Formula  Symmetry  System  Functional  Result
BiTe  P4/mmm  -  r2SCAN  near-Fermi-level density of states (DOS, window half-width ≈ 0.4 eV) 0.478 states/eV per atom; E − E<sub>rocksalt</sub> 4.63 meV/atom
Sr3WO6  C2/m  +2% biaxial strain in the (010) plane, other dimensions held  PBEsol  conduction-band effective mass 0.94 m0
Rb<sub>3</sub>MnCl<sub>5</sub>  I4/mcm, no. 140  in the Cs<sub>3</sub>MnCl<sub>5</sub> lattice  r2SCAN  Hill shear modulus 4.58 GPa; Young's modulus (Voigt–Reuss–Hill average) 11.35 GPa; stiffness matrix element C11 11.43 GPa; stiffness matrix element C12 3.51 GPa; stiffness matrix element C13 5.64 GPa; stiffness matrix element C33 14.10 GPa
TiGeO<sub>4</sub>  I-4, no. 82  under biaxial strain of +1.5% in the (001) plane, other dimensions fixed  DD-RSH-CAM  theoretical E<sub>g</sub>^dir 9.413 eV
CoGe<sub>2</sub> (cobalt digermanide)  C2/m, no. 12  -  PET-OMat-S (machine-learned potential)  V/N 14.8 A^3/atom
Mn<sub>4</sub>FePt<sub>3</sub>  Pmmm, no. 47  -  r2SCAN  magnetic moment 2.43 Bohr magnetons per atom
MnOs<sub>6</sub>Ga  P-6m2, no. 187  -  LDA  formation energy per atom 0.18 eV/atom
Li<sub>2</sub>Ba<sub>2</sub>AsBi  Ama2, no. 40  -  vdW-DF-C09  conduction-band effective mass 0.30 m0
Mn<sub>2</sub>Co<sub>3</sub>Si  P6<sub>3</sub>/mmc, no. 194  -  HSE06  near-Fermi-level density of states (DOS, window half-width ≈ 0.4 eV) 0.298 states/eV per atom; spin polarization near the Fermi level -15.98 %; largest local magnetic moment (spin contribution) 4.129 μB
C5H10N10S2  P-1  -  HSE06+D3(BJ)  formation energy per atom 0.20 eV/atom
CuMnS2  P63/mmc  on the lattice of CuCoS2  PBEsol  magnetic moment 0.50 Bohr magnetons per atom
galena (PbS)  Fm-3m  -0.5% biaxial strain in the (110) plane  PBEsol  strain energy 0.449 meV/atom; average in-plane stress (tensile positive) -0.547 GPa